Task: estimate the RPBE on rescaled PBEsol geometries result for the [1̄21̄0] step (for a miscut toward (0001)) on the (101̄1) surface of ruthenium [P6₃/mmc, hexagonal] (vicinal surface: (101̄2), unreconstructed, step height: one layer, terrace width: 6.0 Å, terrace termination: short d12, edge termination: lowest PBEsol energy, min. CN: 7 (Ru)) (remark: the same calculation in r2SCAN+rVV10 missed its lab check; depends on the convention for the terraces' area, here their perpendicular projection).
Answer: step formation energy per period 323 meV and step formation energy per length 118.6 meV/Å

Task: estimate the r2SCAN+rVV10 on rescaled PBEsol geometries result for the ledge along [011] on the (100)-oriented surface of titanium nitride [Fm3̄m, cubic] (unreconstructed single-layer step, vicinal (3 1̄ 1) surface, terrace width 4.5 Å, second most stable edge termination in PBEsol at mid-range chemical potentials, lowest-coordinated atom Ti (CN 3), deficit of 0.5 N atoms per period relative to bulk and terraces) (remark: this method missed its lab check; run without spin, though a magnetic state lies lower).
Answer: step formation energy per period (chemical potentials midway between the pure elements' limits) 1568 meV, step formation energy per length (chemical potentials midway between the pure elements' limits) 523.8 meV/Å, step formation energy per period (Ti-rich, at pure Ti's chemical potential) 546 meV and step formation energy per period (N-rich, at pure N's chemical potential) 2591 meV

Q: What does LDA on rescaled PBEsol geometries give for the ledge along [11̄0] on the (110)-oriented surface of nickel monoaluminide [Pm3̄m, cubic] (stepped (4 4 1̄) surface, 11.4 Å terraces separated by unreconstructed monolayer-high steps, edge termination favored by PBEsol at the middle of the chemical potential range, least coordinated site Al with 7 neighbors, 0.5 Al atoms per period above the bulk-plus-terrace count) (remark: the same calculation in r2SCAN+rVV10 missed its lab check)?
A: The step formation energy per period (chemical potentials midway between the pure elements' limits) is 441 meV, the step formation energy per length (chemical potentials midway between the pure elements' limits) is 110.0 meV/Å, the step formation energy per period (Ni-rich, at pure Ni's chemical potential) is 796 meV and the step formation energy per period (Al-rich, at pure Al's chemical potential) is 86 meV.

Task: estimate the DFT (PBEsol) result for B-steps, running along a close-packed direction with triangular microfacets, on the (111) surface of copper [Fm3̄m, cubic] (vicinal model: unreconstructed (221), single-height steps, terrace width = 7.3 Å) (remark: the same calculation in r2SCAN+rVV10 missed its lab check).
Answer: step formation energy per period 302 meV and step formation energy per length 119.7 meV/Å

Task: estimate the RPBE on rescaled PBEsol geometries result for the step along [001] on the (110) surface of W [Im-3m] (unreconstructed, one layer high, from the vicinal (750) surface with terraces 13.4 Å wide) (remark: the same calculation in r2SCAN+rVV10 missed its lab check).
Answer: step formation energy per period 853 meV and step formation energy per length 266.8 meV/Å

Task: estimate the DFT (PBEsol) result for the A step (close-packed, with a square microfacet) on the (111) surface of Al3Sc (L12 structure, unreconstructed, one layer high, from the vicinal (223) surface with terraces 11.6 Å wide, lowest-energy edge termination in PBEsol at midway chemical potentials, whose least coordinated atom is Sc with 7 neighbours, with 0.33 more Sc atoms per period than the crystal and its terraces would have) (remark: the same calculation in r2SCAN+rVV10 missed its lab check).
Answer: step formation energy per period (chemical potentials midway between the pure elements' limits) 494 meV, step formation energy per length (chemical potentials midway between the pure elements' limits) 85.7 meV/Å, step formation energy per period (Al-rich, at pure Al's chemical potential) 807 meV and step formation energy per period (Sc-rich, at pure Sc's chemical potential) 180 meV

Q: What does r2SCAN+rVV10 on rescaled PBEsol geometries give for the ledge along [33̄1] on the (110)-oriented surface of molybdenum disilicide (C11b structure, unreconstructed, one layer high, from the vicinal (5 4 -3) surface with terraces 10.2 Å wide) (remark: this method missed its lab check)?
A: The step formation energy per period is 1112 meV and the step formation energy per length is 142.0 meV/Å.

Task: estimate the DFT (PBEsol) result for B-steps, running along a close-packed direction with triangular microfacets, on the (111) surface of lead [Fm3̄m, cubic] (vicinal model: unreconstructed (332), single-height steps, terrace width = 16.1 Å) (remark: the same calculation in r2SCAN+rVV10 missed its lab check; not converged with the slab's thickness or the k-mesh).
Answer: step formation energy per period 102 meV and step formation energy per length 29.3 meV/Å

Task: estimate the r2SCAN+rVV10 on rescaled PBEsol geometries result for the ledge along [11̄0] on the (110)-oriented surface of ruthenium aluminide [Pm3̄m, cubic] (unreconstructed single-layer step, vicinal (4 4 1̄) surface, terrace width 11.9 Å, second most stable edge termination in PBEsol at mid-range chemical potentials, lowest-coordinated atom Ru (CN 7), deficit of 0.5 Al atoms per period relative to bulk and terraces) (remark: this method missed its lab check; run without spin, though a magnetic state lies lower).
Answer: step formation energy per period (chemical potentials midway between the pure elements' limits) 1659 meV, step formation energy per length (chemical potentials midway between the pure elements' limits) 393.7 meV/Å, step formation energy per period (Ru-rich, at pure Ru's chemical potential) 1309 meV and step formation energy per period (Al-rich, at pure Al's chemical potential) 2010 meV

Task: estimate the RPBE on rescaled PBEsol geometries result for the step along [1-10] on the (110) surface of WSi2 (C11b structure, unreconstructed, one layer high, from the vicinal (1 1 -1) surface with terraces 7.8 Å wide, third lowest-energy edge termination in PBEsol at midway chemical potentials, whose least coordinated atom is W with 5 neighbours, with 1 fewer Si atom per period than the crystal and its terraces would have) (remark: the same calculation in r2SCAN+rVV10 missed its lab check; the unreconstructed terrace may be unstable against steps).
Answer: step formation energy per period (chemical potentials midway between the pure elements' limits) 1516 meV, step formation energy per length (chemical potentials midway between the pure elements' limits) 330.6 meV/Å, step formation energy per period (W-rich, at pure W's chemical potential) 1284 meV and step formation energy per period (Si-rich, at pure Si's chemical potential) 1747 meV

Q: What does DFT (PBEsol) give for B-steps, running along a close-packed direction with triangular microfacets, on the (111) surface of nickel disilicide (fluorite structure, unreconstructed, terrace ending in a whole Si-Ni-Si layer, one layer high, from the vicinal (553) surface with terraces 14.3 Å wide, second lowest-energy edge termination in PBEsol at midway chemical potentials, whose least coordinated atom is Ni with 4 neighbours, with 1 fewer Si atom per period than the crystal and its terraces would have) (remark: the same calculation in r2SCAN+rVV10 missed its lab check)?
A: The step formation energy per period (chemical potentials midway between the pure elements' limits) is 857 meV, the step formation energy per length (chemical potentials midway between the pure elements' limits) is 224.9 meV/Å, the step formation energy per period (Ni-rich, at pure Ni's chemical potential) is 519 meV and the step formation energy per period (Si-rich, at pure Si's chemical potential) is 1196 meV.

Task: estimate the RPBE on rescaled PBEsol geometries result for the ledge along [001] on the (110)-oriented surface of tantalum [Im3̄m, cubic] (vicinal model: unreconstructed (210), single-height steps, terrace width = 7.0 Å) (remark: the same calculation in r2SCAN+rVV10 missed its lab check).
Answer: step formation energy per period 412 meV and step formation energy per length 123.3 meV/Å

Q: What does LDA on rescaled PBEsol geometries give for the [011̄] step (for a miscut toward (111)) on the (211) surface of molybdenum [Im3̄m, cubic] (vicinal model: unreconstructed (322), single-height steps, terrace width = 9.0 Å) (remark: the same calculation in r2SCAN+rVV10 missed its lab check; depends on the convention for the terraces' area, here their perpendicular projection)?
A: The step formation energy per period is 354 meV and the step formation energy per length is 80.4 meV/Å.

Q: What does RPBE on rescaled PBEsol geometries give for the step along [011] on the (100) surface of Al [Fm-3m] (unreconstructed, one layer high, from the vicinal (11 -1 1) surface with terraces 15.6 Å wide) (remark: the same calculation in r2SCAN+rVV10 missed its lab check; not converged with the slab's thickness or the k-mesh)?
A: The step formation energy per period is 99 meV and the step formation energy per length is 34.6 meV/Å.

Q: What does LDA on rescaled PBEsol geometries give for the ledge along [010] on the (100)-oriented surface of iridium [Fm3̄m, cubic] (vicinal model: unreconstructed (401), single-height steps, terrace width = 7.7 Å) (remark: the same calculation in r2SCAN+rVV10 missed its lab check)?
A: The step formation energy per period is 559 meV and the step formation energy per length is 146.1 meV/Å.

Q: What does LDA on rescaled PBEsol geometries give for B-steps, running along a close-packed direction with triangular microfacets, on the (111) surface of cobalt disilicide (CaF2-type, no reconstruction, vicinal (553) with 14.1 Å wide terraces ending in a complete Si-Co-Si trilayer, step one trilayer high, 2nd-lowest-energy edge (PBEsol, mid-range μ), minimum edge CN = 4 on Si, +1 Si per period vs. bulk plus terraces) (remark: the same calculation in r2SCAN+rVV10 missed its lab check)?
A: The step formation energy per period (chemical potentials midway between the pure elements' limits) is 1262 meV, the step formation energy per length (chemical potentials midway between the pure elements' limits) is 337.5 meV/Å, the step formation energy per period (Co-rich, at pure Co's chemical potential) is 1723 meV and the step formation energy per period (Si-rich, at pure Si's chemical potential) is 800 meV.